Calculations on NbFeLiO₄ (Imma) with PET-OMat-S (machine-learned potential) yield a volume of 12.1 Å³ per atom.

Calculations on Ga₂In₄P₃As₃ (Cm) (-2.25% uniaxial strain parallel to [001]) with r²SCAN yield a theoretical band gap of 0.72 eV.